Calculated properties

## Y3Zn2Al7 (R-3m, no. 166), neutral Y vacancy (20-fold site), 48-site supercell
SOGGA results
N(E) within ~0.4 eV of EF: 0.339 states/eV per atom

## YMoN3 (Ama2, no. 40)
r²SCAN results
remark: doubtful
effective mass of electrons: 0.69 m_0